GaN:Lu (33.3 cat%), layered hexagonal structure with the layers fixed flat, wz (0001) in-plane lattice, ε$_∥$ = +3%, 1 SQS, Ga$_{32}$Lu$_{16}$N$_{48}$ | r2SCAN+rVV10 | average Bader charge per Ga atom: 1.65 e | average Bader charge per Lu atom: 1.95 e | average Bader charge per N atom: -1.75 e